First-principles data

rev-vdW-DF2 predicts that the reaction (EtCp)* → cyclo[C(CH2CH3)CCHCHCH]* + H* on Ru(10-15) (remark: not checked against measurements) has a ΔE of reaction with adsorbates at infinite separation of -0.24 eV.
HSE06 on r²SCAN geometries gives slip by 1/2[110] on the (001) plane in cubic cadmium sulfide (CdS) (F-43m, #216) (interlayer distance across the slip plane: 1.47 Å) (remark: not checked against measurements) an unstable stacking fault energy γ_usf with in-plane relaxation also allowed of 1228 mJ/m².
ωB97M-V/C-PCM//B3LYP-D4 predicts that the aqueous cleavage of the Ga-N bond of [Ga(OH)3-NH2]⁻ (a cluster model of GaN in an alkali) by water (pure-water hydrolysis, 3 explicit water molecules added) (remark: this method missed its lab check; the change with temperature is unreliable; the metal has fewer neighbors than in many solids, so may react far more easily than its film; the metal may hold too few waters; ωB97M-V's barriers on metals are below measured ones) has a log10 of the reaction rate per bond in 1/s from the Eyring equation for pure water at 80 °C of 12.9 and a log10 of the reaction rate per bond in 1/s from the Eyring equation for pure water at 160 °C of 13.0.
ωB97M-V with measured sublimation enthalpies predicts that the reaction MoO2I2(g) + 2 H2(g) → Mo(s) + I2(g) + 2 H2O(g) (remark: this method missed its lab check) has a heat of reaction at 298 K (ΔH) of -1.05 eV.
RPBE//rev-vdW-DF2 predicts that cyclo[CH(SiI₂)CHCHCHCH] bound to the Si termination of MnP-type RhSi(011) (indexed with b < a < c) (remark: the same calculation in rev-vdW-DF2 missed its lab check) has an E_form using HI, SiH₄, CH₄ and H₂ gases as references of 4.21 eV.
r²SCAN on HSE06 geometries predicts that Ga on Si's site in beta-Si3N4 (P63/m) (charge 0, spin 1/2, about Cs symmetry, nucleus: Ga with 4 N at 1.85 to 1.95 Å, part of the defect, 1.95 Å from the atom with the most spin) (remark: the isotropic part lacks core polarization; in a test radical the isotropic part was over 25% off the all-electron value) has an isotropic hf interaction constant a of ⁶⁹Ga of -56.5 MHz and a ⁶⁹Ga anisotropic hyperfine parameter b (A∥ = a + 2b) of -1.99 MHz.
r²SCAN+rVV10 gives SiH₂I₂ adsorbed on OH-terminated amorphous Al₂O₃ (7.2 OH nm⁻²) (undissociated, 0.90 molecules/nm²) (remark: partly dissociated, with a bond stretched by over 18%; one small patch, and a learned potential made the glass; the surface is metastable, as it has a lower form; a bond of the surface opens) a deformation energy of the surface of 0.68 eV, an adsorbate contribution to the deformation energy of 1.75 eV, an adsorbate-surface interaction energy E_int at the adsorbed geometry of -3.79 eV, a non-local van der Waals contribution to the adsorption energy of -0.43 eV, a ΔZPE_ads of 0.04 eV and a highest normal-mode wavenumber of the adsorbate in the harmonic approximation of 2301 cm-1.
DD-PBE0 on r²SCAN geometries gives an K atom inserted into amorphous Al₂SiO₅ (q = +1, mean over supercells) (remark: not checked against measurements; a learned potential made the glass; a lower path may be missing) an energy barrier to migrate 10 Å from the most stable site of 2.62 eV.
rev-vdW-DF2//r²SCAN+rVV10 predicts that the reaction Hf(NMe2)4 → C8H23HfN4* + H* (by C-H scission; Hf(NMe2)4 = tetrakis(dimethylamido)hafnium) at a full inhibitor layer of 1,3-dimethylimidazol-2-ylidene (bound by IMe → C5H7N2* + ½ H2; 3.4 per nm²) on bare W(110) (1.48 nm² cell) (remark: not checked against measurements) has a transition-state energy referenced to the reactants at infinite separation of 1.10 eV, an activation energy Ea referenced to the adsorbed state of 1.68 eV, a transition-state destabilization by the inhibitor (positive if raised), inhibited minus uninhibited surface at their respective best sites of 4.14 eV and a final-state energy with products adsorbed, relative to reactants at infinite separation of 0.46 eV.
DD-PBE0 on HSE06 geometries predicts that an interstitial W atom in 4H-silicon carbide (4H polytype, charge +1, spin 1/2, about C3v symmetry, nucleus: Si with 4 C at 1.77 to 2.05 Å and 1 W at 2.21 Å, 2.21 Å from the atom with the most spin, mean of 3 alike) has a site spin magnetisation (Voronoi-cell integration) of 0.021 electrons.
PBE0-D3(BJ) on r²SCAN+rVV10 geometries gives one Ne atom in amorphous organosilicate dielectric (SiCOH) containing one -CH3 group per silicon atom (simulated as Si₂₂C₂₂O₃₃H₆₆) (diffusion bottleneck in a single cell, its center 1.28 Å from the closest atom of the guest-free glass, closest contact d(Ne–H) = 2.22 Å) (remark: not checked against measurements; the glass is a bond-switching model) a permeation activation energy EP (maximum along the most favorable pathway through the glass, measured from the free gas) of 0.34 eV and a migration energy Em (deepest site to the peak of the lowest-barrier path across the glass) of 0.39 eV.
r²SCAN on r²SCAN+rVV10 geometries gives the reaction Ga-O + H2 → Ga-H + H-O of one molecule with one Ga-O bond in vitreous InGaZnO₄ (at one 2.13 Å bond picked for a low transition state, with the attacked Ga bonded to 5 O, and the leaving O to 2 Zn, 1 In and 1 Ga at angles of 93°, 121° and 129° to the bond) (remark: not checked against measurements; a learned potential made the glass; the search is unsure in glasses with a metal) an insertion energy of the intact molecule from the gas phase to a site beside the bond in the empty glass of 0.64 eV.
r²SCAN+rVV10 gives ZrCp(NMe2)3 adsorbed on Ir(111), with a quarter layer of O in fcc hollows (2×2) (undissociated, 0.98 molecules/nm²) a net QTAIM charge of the adsorbate of 0.78 e and a change in surface work function due to the adsorbate of -1.70 eV.
HSE06 on r²SCAN geometries predicts that a Zn atom (neighbours O at 1.88, 1.93 and 2.00 Å; nearest metal Zn at 2.63 Å; 1.56 Å from the defect) at an O vacancy holding one H (charge 0; as H on metal; the missing O was bonded to 1 Ga and 3 Zn; nearest metals Zn at 1.6 Å, Zn at 1.7 Å, Zn at 1.8 Å, Zn at 3.5 Å and Zn at 3.5 Å) in amorphous In-Ga-Zn oxide (In:Ga:Zn = 1:3:6) (remark: a learned potential made the glass; this form is never the stable one in HSE06) has a site-projected s spin magnetisation (PAW sphere) of 0.016 electrons, a np↑ − np↓ within the atomic PAW sphere of 0.037 electrons and a d-projected spin population within the atomic PAW sphere of 0.026 electrons.
r²SCAN+rVV10 gives the reaction [C4H9S]* + Hf(NMe2)4 → NMe2* + [C4H9S]Hf(NMe2)3 (Hf(NMe2)4 = tetrakis(dimethylamido)hafnium) at a full inhibitor layer of butanethiol (bound by BuSH + OH* → C4H9S* + H2O; 3.0 per nm²), less one molecule per cell, on hydroxylated m-ZrO₂(-111) with 4.5 × 10¹⁴ bridging OH/cm² (surface cell area 1.33 nm²) (remark: not checked against measurements) an overall reaction energy, separated reactants to separated products of 0.71 eV.
HSE06 on r²SCAN geometries predicts that an Al atom inserted into amorphous Si₄O₅N₂ (charge state q = +1, electron chemical potential at midgap, average over the cells' most stable sites) (remark: not checked against measurements; a learned potential made the glass) has an E_sol vs. isolated Al atom of -3.42 eV.
HSE06 on r²SCAN+rVV10 geometries gives a 5-layer stack of WSe2 in AbA CaC AbA BaB AbA stacking (atomic planes listed from the bottom, A/B/C for anions and a/b/c for cations) (remark: not checked against measurements) a valence band maximum at the Γ point with respect to the top-surface vacuum level of -5.253 eV, a projected weight of the highest-energy valence band state on layer 1 from the bottom of 4 %, a projected weight of the highest-energy valence band state on layer 2 from the bottom of 20 %, a projected weight of the highest-energy valence band state on layer 3 from the bottom of 38 %, a projected weight of the highest-energy valence band state on layer 4 from the bottom of 31 % and a projected weight of the highest-energy valence band state on layer 5 from the bottom of 7 %.
PBE0-D3(BJ)//ωB97X-D3(BJ) predicts that the gas-phase dissociative ionization e⁻ + AlMe2(OH2) → AlMe(OH2) + CH3⁺ + 2 e⁻ (remark: not checked against measurements) has a minimum energy thermochemically required for the reaction at 0 K of 12.18 eV.
HSE06 predicts that an O vacancy near the Si(001)/SiO₂ boundary (model no. 2) (interface 1, depth 5.2 Å into a-SiO₂, 2 silicon neighbors) (remark: one site in one model; a metastable level; this method missed its lab check) has an energy of the +2/+1 charge transition level above the valence-band maximum of silicon of 0.50 eV, an EC − Et (+2/+1, Si) of 0.63 eV, a thermodynamic transition level ε(+2/+1) relative to the valence band maximum of amorphous SiO₂ of 4.26 eV and a trap depth below the conduction band of amorphous SiO₂, +2/+1 transition of 3.21 eV.
transition-state theory on rev-vdW-DF2//r²SCAN+rVV10 gives the reaction WCl5 → WCl4* + Cl* on bare copper(111) (0.88 nm² surface unit cell, gas-phase pressure of 10 Pa) (remark: this method missed its lab check on sticking probabilities; the product can fall back, so it assumes a further step that takes 1 s) a log₁₀ of the net reaction rate per surface site (s⁻¹) at 150 °C, side reactions ignored of 2.9, a log₁₀ of the net reaction rate per surface site (s⁻¹) at 250 °C, side reactions ignored of 2.4, a log₁₀ of the net reaction rate per surface site (s⁻¹) at 350 °C, side reactions ignored of 2.0 and a log₁₀ of the net reaction rate per surface site (s⁻¹) at 450 °C, side reactions ignored of 0.8.
ωB97M-V/SMD//B3LYP-D4 with 12 explicit outer waters gives aqueous [RuO4(OH)]⁻ (trigonal bipyramidal, singlet) (remark: a relaxation didn't converge) an average total IAO charge on the outer-sphere water molecules of -0.28 e.
r2SCAN gives Be/Ti co-substituted wurtzite AlN with cation-site fractions of 8.33% Be and 8.33% Ti (unstressed single-domain crystal, disorder represented by a single Al₄₀Be₄Ti₄N₄₈ quasirandom cell) (remark: the same calculation in r2SCAN+rVV10 missed its lab check) a 33 component of the piezoelectric strain tensor d of 6.8 pm/V, a 31 component of the piezoelectric strain tensor d of -2.5 pm/V, a 15 component of the piezoelectric strain tensor d of -1.7 pm/V and an effective piezoelectric coefficient d33,f of a clamped film along c of 5.12 pm/V.
rev-vdW-DF2 on r²SCAN+rVV10 geometries predicts that one K atom on suspended graphene containing a single C vacancy (remark: the same calculation in r2SCAN+rVV10 missed its lab check) has an Eb at the lowest-energy site, relative to the free atom (positive = bound) of 2.36 eV, a relative energy of the permeation transition state (reference: isolated atom) of 6.24 eV, an energy change from an adatom on the pristine sheet to the most stable site of -1.11 eV and a transition-state energy for passing through the sheet, relative to an adatom on the pristine sheet of 7.48 eV.
r2SCAN gives a C-on-O substitution paired with a N-on-O substitution in baddeleyite-type hafnium oxide (+3 charge state, on the oxygen site with 3 hafnium neighbors between 2.04 and 2.14 Å) a Q_Hf (Bader, single atom at r = 3.0 Å from the defect centre) of 2.63 e, a Q_Hf (Bader, single atom at r = 3.1 Å from the defect centre) of 2.64 e, an O Bader charge averaged over 2 atoms located 3.2 Å from the center of the defect of -1.29 e, a Q_O (Bader, single atom at r = 3.5 Å from the defect centre) of -1.35 e, a Q_Hf (Bader, single atom at r = 3.5 Å from the defect centre) of 2.64 e and a Q_O (Bader, single atom at r = 3.6 Å from the defect centre) of -1.29 e.
rev-vdW-DF2 predicts that a bilayer of MoSSe (Se-Mo-S from the bottom) on MoSSe (S-Mo-Se from the bottom) midway between AbA BcB and AbA CaC stacking (sites labeled bottom to top, uppercase for anions, carriers induced equally by top and bottom gates, Fermi-Dirac occupations at 300 K, frozen geometry) (remark: not checked against measurements) has an electronic free energy measured from the AbA BcB registry at an n-type carrier density of 3×10¹³ cm⁻² of 14.99 meV per unit cell.
RPBE on r²SCAN geometries gives a Sn-on-Al substitution in cubic nickel monoaluminide (NiAl) (Pm-3m, #221) (remark: not checked against measurements) a defect formation energy of dissolved Sn, chemical potentials fixed by bulk Sn and bulk Al of 1.55 eV.
r2SCAN gives polar orthorhombic (Pca21) Hf₀.₅Zr₀.₅O₂ with Si on 6.25% of the cation sites (film orientation (111), -1% biaxial strain, Hf₁₅Zr₁₅Si₂O₆₄ simulation cell, one quasi-random structure) (remark: not checked against measurements) a cell length a of 5.306 Å, a unit-cell dimension along the b axis of 5.000 Å and a unit-cell parameter c of 5.036 Å.
PBEsol gives ZrO₂:(Sc,F) in the polar Pca2₁ phase, 6.25% cation-site Sc and 3.12% anion-site F (zero pressure, one Zr₃₀Sc₂O₆₂F₂ SQS) (remark: not checked against measurements) a Hill average of the bulk modulus, KH of 203 GPa and a Hill-averaged shear modulus of 101 GPa.
scalar-relativistic PBE0 gives a pair of neutral Ar and Rb atoms in vacuum (head-on impact, CM-frame energies, lowest electronic state obtained) (remark: not checked against measurements) a minimum approach distance at an energy of 1 eV of 2.505 Å, a minimum approach distance at an energy of 3 eV of 2.181 Å, a minimum approach distance at an energy of 10 eV of 1.817 Å, a minimum approach distance at an energy of 30 eV of 1.467 Å, a minimum approach distance at an energy of 100 eV of 1.090 Å and a minimum approach distance at an energy of 300 eV of 0.804 Å.
r²SCAN+rVV10 gives the perovskite compound CaHfO₃ (fully relaxed, space group Pnma) (remark: not checked against measurements) an effective number of nearest neighbors around Hf of 6, a maximum deviation of hafnium from its ideal crystallographic position of 0.00 Å and a maximum deviation of oxygen from its ideal crystallographic position of 0.62 Å.
PBE0-D3(BJ)/SMD//B3LYP-D4 with no outer waters gives the aqueous conversion of [In(CH3N5)(OH)2(H2O)3]⁺ (distorted octahedral, singlet, ligand bound by 1 ring N, protonated at ring N) to [In(CH2N5)(OH)(H2O)4]⁺ (octahedral, singlet, ligand bound by 1 ring N) (balanced by liquid water; ligand, in any protonation state: 5-aminotetrazolate) (remark: not checked against measurements) a standard ΔG at 25 °C of 3.6 kJ mol⁻¹.
r²SCAN+rVV10 gives La-doped wurtzite Al₀.₆₇Sc₀.₃₃N with La on 16.7% of cation sites (film orientation (0001), +3% biaxial strain, Al₂₄Sc₁₆La₈N₄₈ simulation cell, one quasi-random structure) (remark: this method missed its lab check) a high-frequency dielectric constant perpendicular to the c axis of 5.85 and a high-frequency dielectric constant parallel to the c axis of 6.03.